Calculated properties

Re₂YSiC [Cmcm] (under biaxial strain of +1% in the (001) plane) was studied in PBE, where its density of states within about 0.2 eV of the Fermi level equals 0.458 states/eV per atom, its energy relative to the unstrained cell equals 2.737 meV/atom and its mean in-plane stress, positive in tension equals 2.905 GPa.
Within PBE, WC-type tantalum nitride (under biaxial strain of -4.5% in the (0001) plane) is found to have a density of states within about 0.2 eV of the Fermi level of 0.028 states/eV per atom, an energy relative to the unstrained cell of 121.2 meV/atom and a mean in-plane stress, positive in tension of -43.26 GPa.